Simulation summary

crystal & space group & system & theory & remark & number of unpaired electrons (q = 0) & number of unpaired electrons (q = -1) & number of unpaired electrons (q = -2) \\
\hline
RbSn2Br5 & I4/mcm & Sn vacancy & r2SCAN+rVV10 with HSE06 band edges & further charges may be stable & 0.00 & 1 & 0.00 \\